We ran r²SCAN+rVV10 on the reaction C4H9S* → C4H8 + S* + H* at a full inhibitor layer of butanethiol (bound by BuSH + F* → C4H9S* + HF; 4.2 per nm²) on amorphous HfO2 with 6.7 F per nm² (1.19 nm² cell) (remark: one patch of a glass that a learned potential made; the slab has a lower form) and found that its length of the H-O bond created by the reaction, measured in the product is 0.97 Å.